Computed values

compound & symmetry & system & method & remark & result \\
\hline
the (103) twin boundary in monoclinic HfO2 & - & - & HSE06 hybrid DFT & not checked against measurements; a lower structure may exist; may depend on the cell's size & σGB (grain boundary energy) 1.501 J/m2 \\
monoclinic zirconium oxide & - & Fe at the Zr position (FeZr), charge +2, spin 3, about C1 symmetry, nucleus: Zr with 7 O at 2.04 to 2.28 Å, 3.13 Å from the atom with the most spin & HSE06 hybrid DFT & not checked against measurements & ⁹¹Zr nuclear quadrupole coupling constant (NQCC) -22.2 MHz; ηQ 0.31 \\
reaction H2O* + I* → HI* + OH* on the Ru(0001) surface & - & - & harmonic transition-state theory on RPBE//rev-vdW-DF2 & - & log10 of the forward rate constant in s⁻¹ at 200 °C, per site at unit coverages -7.6; log10 of the forward rate constant in s⁻¹ at 300 °C, per site at unit coverages -4.2; log10 of the forward rate constant in s⁻¹ at 400 °C, per site at unit coverages -1.8; log10 kb (s⁻¹ per site, unit coverages) at 300 °C 11.9 \\
gaseous ReH2 & - & name: rhenium dihydride & ωB97X-D3(BJ) & a ground state's spin is unsure & Hirshfeld charge on Re 0.33 e; Hirshfeld charge on each H atom -0.17 e; Hirshfeld atomic spin population of rhenium 4.86; Hirshfeld atomic spin population of each H 0.07 \\
Si (elemental silicon) & Fd-3m, #227 & (111) cleavage with He occupying interstitial sites on the fracture plane, 1.95 He per nm² or 1 per 4 primitive cells of the plane, neutral cell, cut between atomic planes 2.36 Å apart & r2SCAN meta-GGA & - & tensile stress across the cleavage plane when rigidly opened by 2.2 Å 2.36 GPa \\
isolated system of one neutral sodium atom and one neutral strontium atom & - & lowest electronic state found, classical scattering by the repulsive part of the potential, Sr striking Na at rest, by laboratory energy & scalar-relativistic r²SCAN & not checked against measurements & nuclear stopping cross section at 481 eV 552 eV Å²; nuclear stopping cross section at 1443 eV 902 eV Å²; nuclear stopping cross section at 4811 eV 1480 eV Å²; nuclear stopping cross section at 14434 eV 2010 eV Å² \\
phosphosilicate glass (PSG) with P:Si = 1:8 (Si32P4O74 model) & - & reaction P-O + H2 → P-H + H-O of one molecule with one P-O bond, at one 1.55 Å bond picked for a low transition state, with the attacked P bonded to 4 O, and the leaving O to 1 P and 1 Si at an angle of 147° to the bond & PBE0-D3(BJ) on r²SCAN+rVV10 geometries & barely checked against measurements; the glass is a bond-switching model; probably about 0.2 eV too low, to judge by coupled cluster on molecules; the highest of 2 saddles; the H passes by way of another atom; a higher saddle may lie on the way & energy of the transition state with respect to the separated reactants (free molecule and glass) 2.03 eV; activation energy Ea from the lowest-energy pre-reaction state at the bond 2.06 eV \\
otherwise clean GaAs(110) & - & reaction C2H5* → H* + C2H4(g) (β-hydride elimination; the group's β H atom goes to a surface As atom that is bonded to its site) at two bonded surface atoms (Ga-C2H5 and bare As), 1.35 nm² cell & r²SCAN+rVV10 & - & zero-point energy correction to the activation energy -0.19 eV; zero-point energy correction to the reaction energy to the separated products -0.17 eV \\
β-trisilicon tetranitride & - & Mg at the Si position adjacent to O at the N position (MgSi–ON), charge +1, spin 1, on the N site with 3 Si at a mean 1.74 Å, about C1 symmetry, nucleus: N with 2 Si at 1.73 to 1.74 Å and 1 Mg at 2.01 Å, 3.09 Å from the atom with the most spin & HSE06 hybrid DFT & - & site-projected net spin of p character (PAW sphere) 0.458 electrons \\
reaction MoOCl4* + Si* → MoOCl3* + SiCl* on Si-terminated hexagonal MoSi2(10-11) & - & - & rev-vdW-DF2 & this method puts whole depositions too far uphill & ΔrE for separately adsorbed species -0.64 eV \\
clean Si(001)-(2×1) with one P atom in the nearest equivalent top-layer site not bonded to the reaction site & - & reaction SiH2Cl2(g) → SiHCl2* + H* (dissociative adsorption) at the two atoms of one dimer (bare Si and bare Si), 2.36 nm² cell & RPBE//r²SCAN+rVV10 & not checked against measurements & energy of adsorption before reaction, with negative values for bound states 0.21 eV; energy of the product relative to the separated reactants -1.69 eV \\
Al(CH3)F2 adsorbed on Al/Ni-terminated NiAl(110) & - & - & optB88-vdW//rev-vdW-DF2 & the same calculation in rev-vdW-DF2 missed its lab check on binding energies & ΔG of adsorption at 200 °C and a pressure of 10 Pa, harmonic adsorbate model -0.46 eV; ΔG of adsorption at 300 °C and a pressure of 10 Pa, harmonic adsorbate model -0.20 eV; ΔG of adsorption at 400 °C and a pressure of 10 Pa, harmonic adsorbate model 0.07 eV \\
H_i in a-In-Ga-Zn-O (In:Ga:Zn = 2:1:1) & - & - & HSE06 hybrid DFT & a learned potential made the glass; not checked against measurements & standard deviation over sites of the lowest single-hop barrier for proton transfer to another O, charge +1 0.28 eV \\
Na2Si2O5 (amorphous) & - & reaction Si-O + H2O → Si-OH + H-O of one molecule with one Si-O bond, at one 1.67 Å bond picked for a low product, with the attacked Si bonded to 4 O, and the leaving O to 2 Si and 1 Na at angles of 92° and 150° to the bond & r²SCAN on r²SCAN+rVV10 geometries & not checked against measurements; a learned potential made the glass; other bonds change too; the search is unsure in glasses with a metal & E(pre-reaction complex) − E(empty glass) − E(free molecule) 0.01 eV \\
gaseous PCl2(NEtMe) & - & name: dichloro(ethylmethylamino)phosphine & PBE0-D3(BJ)//ωB97X-D3(BJ) & not checked against measurements; the ion is at best metastable & adiabatic IE 8.33 eV \\
In-Ga-Zn oxide (amorphous, 1:2:1 metal atomic ratio) & - & O atom (bonded to 1 In and 2 Ga; 3.84 Å from the defect) at interstitial H (charge -1; as a hydroxyl; nearest metals Ga at 2.4 Å, In at 2.5 Å, Ga at 3.0 Å, In at 3.3 Å and Ga at 3.3 Å) & r2SCAN meta-GGA & such values missed their lab check; a learned potential made the glass; metals trap two of the electrons, and in HSE06 such forms are almost never as stable as charge +1; includes a lasting rearrangement of the glass & C_Q(¹⁷O) 4.72 MHz; asymmetry parameter η of the electric field gradient tensor 0.27 \\
isolated system of one neutral argon atom and one neutral ruthenium atom & - & lowest electronic state found & scalar-relativistic r²SCAN & - & energy gap between the two lowest electronic configurations found at 3 Å 0.06 eV; energy gap between the two lowest electronic configurations found at 3.25 Å 0.04 eV \\
interstitial O in amorphous In-Zn oxide (In:Zn = 2:1) & - & at a site where it rests at charge 0 as a peroxide ion, with O bonded to Zn at 2.08 Å, In at 2.18 Å, In at 2.44 Å, and O bonded to In at 2.26 Å, In at 2.27 Å, Fermi level at the conduction band minimum, against ½O2 & DD-PBE0 & a learned potential made the glass; not checked against measurements, and a related check on crystals missed; one site in one model & formation energy in charge state 0 1.19 eV \\
adlayer of Cp on Si-terminated ZrSi2(021) (axes c < a < b) & - & 1.53 nm² cell & optB88-vdW//rev-vdW-DF2 & not checked against measurements & mean energy of formation per adsorbate from CH4(g) and H2(g) at 4.6 per nm² 5.59 eV; mean energy of formation per adsorbate from CH4(g) and H2(g) at 5.2 per nm² 5.78 eV \\
[Zr(OH)(H2O)6]3+ cation in aqueous media & - & pentagonal bipyramidal, singlet & B3LYP-D4/C-PCM with no outer waters & - & maximum harmonic frequency ω_max 3849 1/cm \\
reduced-density amorphous InGaZnO4 (ρ = 5.53 g cm⁻³) & - & O atom (bonded to 1 In and 3 Zn at 1.93 to 2.10 Å), defect-free, quenched sample 3 & r2SCAN meta-GGA & such values missed their lab check; a learned potential made the glass & C_Q(¹⁷O) 1.93 MHz; asymmetry parameter η of the electric field gradient tensor 0.37 \\
α-cristobalite SiO2(101) surface with 4.9 single silanol groups per nm² & - & surface O atom (bonded to Si, and to Hf of the adsorbate; 0.4 Å below the adsorbate-free surface's top heavy atom) beside the adsorbed product of the step O-Hf(NEtMe)2(OH)* + H2O → O-Hf(NEtMe)(OH)2* + HNEtMe (earlier: Hf(NEtMe)4 binds at O-H and loses NEtMe as HNEtMe, then H2O replaces the grafted group's NEtMe with OH, releasing HNEtMe), coverage 0.61 per nm² & r²SCAN+rVV10 & the product may have lower forms & internuclear distance of the oxygen-silicon bond 1.60 angstrom; interatomic distance of the O-Hf bond (substrate to adsorbate) 1.95 angstrom \\
overlayer of O atoms on ε-TaN(10-11) (N termination) & - & 1.12 nm² cell & rev-vdW-DF2 & not checked against measurements; the surface itself rearranges; the thin slab's top layer has slid & mean reaction energy per adsorbate for forming the adlayer from O2(g), at 12.5 nm⁻² -3.47 eV \\
Al3Ti & I4/mmm & interstitial H, D022 structure & RPBE & not checked against measurements & relative formation energy of H (most stable site = 0) under extreme Al-rich conditions, at which a native defect forms at no energy cost 0.00 eV; relative formation energy of H (most stable site = 0) under extreme Ti-rich conditions, at which a native defect forms at no energy cost 0.00 eV; E_f − E_f,min for H sites at mid-range chemical potentials 0.00 eV \\
the Σ7 (21-30)[0001] symmetric tilt grain boundary in hcp Re & - & - & RPBE & the same calculation in r2SCAN missed its lab check & σGB (grain boundary energy) 1.520 J/m2 \\
Sc/Ta co-substituted ZrO2 (monoclinic, P21/c) with cation fractions of 6.25% and 6.25%, respectively & - & stress-free, one quasi-random Zr28Sc2Ta2O64 cell & HSE06 hybrid DFT & - & mean strain-clamped static permittivity, electronic plus ionic 19.5; smallest principal component of the clamped static dielectric tensor 16.3; intermediate principal value of the clamped static dielectric tensor 20.3; largest principal low-frequency dielectric constant, clamped (fixed strain) 22.0 \\
SiCl adlayer on Si-terminated CoSi2(111) & - & 1.12 nm² cell & rev-vdW-DF2 & not checked against measurements; the surface itself rearranges & adlayer energy of formation normalized per adsorbate, 11.7 adsorbates per nm², reference gases SiH4, HCl and H2 -0.84 eV \\
gas-phase dissociative electron attachment e⁻ + GeMe3I → GeMe2I⁻ + CH3 & - & - & r²SCAN-D4//ωB97X-D3(BJ) & not checked against measurements & Eth (thermochemical, 0 K) 0.94 eV \\
fluorinated (110) facet of rutile-phase TiO2 bearing 5.2 terminally bonded and 5.2 bridge-bonded fluorine atoms per nm² & - & etch step *TiF2 + *O + HF(g) + HF(g) → *TiF2-F + *O-H + HF(g) (HF splitting its H-F bond over TiF2 and O, with a second HF as the proton's relay), at a site where one Ti atom starts bonded to O at 1.86, O at 1.90, O at 1.90, O at 2.02, F at 1.97, F at 1.97 Å, 1.15 nm² cell & transition-state theory on r²SCAN+rVV10 & not checked against measurements; sensitive to the slab's thickness; the surface is metastable, as it has a lower form & common logarithm of the elementary-step rate constant in s⁻¹ at 25 °C, referenced to the adsorbed state -5.4; common logarithm of the elementary-step rate constant in s⁻¹ at 250 °C, referenced to the adsorbed state 1.3; common logarithm of the elementary-step rate constant in s⁻¹ at 600 °C, referenced to the adsorbed state 4.7 \\
gaseous ZnCp & - & name: (cyclopentadienyl)zinc & ωB97X-D3(BJ) & - & center–ligand internuclear distance R(Zn–C) 2.302 angstrom \\
gaseous InH(NH2) & - & name: amidohydridoindium & ωB97M-V//ωB97X-D3(BJ) & a structure keeps a stray imaginary mode & proportion of In 5p character in the extra electron's orbital in the optimised anion structure 43 %; proportion of In 5s character in the extra electron's orbital in the optimised anion structure 32 %; proportion of H 1s character in the extra electron's orbital in the optimised anion structure 18 %; RMS radius of the excess-electron orbital in the relaxed anion 2.1 angstrom \\
gas-phase reaction Ir(hfac)(CO)2 → Ir(hfac)(CO) + CO & - & hfac: hexafluoroacetylacetonate & CCSD(T)//PBE0-D3(BJ) & not checked against measurements & heat of reaction, ΔH, at 298 K 285.9 kJ/mol \\